DFT results

HSE06//r²SCAN+rVV10 run on Ge(100)(2×1)-H (one H atop each dimer atom) with 3.1 Br per nm² substituted for H, removal of one surface atom as GeBr2(g), 1.28 nm² supercell (remark: not checked against measurements; an upper bound) finished: removal energy (at the easiest site found, with any ligands taken from the surface) = 3.71 eV
RPBE//r²SCAN+rVV10 run on initially clean Si(111)-(2×2) adatom–rest-atom surface after adsorption of 10.4 F atoms per nm², removal of one surface atom as SiF3(g), 1.53 nm² supercell (remark: not checked against measurements; a rebuilt layer, which a real surface needn't reach; an upper bound) finished: removal energy (at the easiest site found, with any ligands taken from the surface) = 2.49 eV
r²SCAN+rVV10 run on initially bare Si0.5Ge0.5(100)-p(2×2) with buckled dimers after adsorption of 0.8 O per nm², removal of one surface atom as GeO(g), 1.23 nm² supercell (remark: not checked against measurements; a rebuilt layer, which a real surface needn't reach; an upper bound; one random arrangement of the alloy) finished: removal energy (at the easiest site found, with any ligands taken from the surface) = 4.98 eV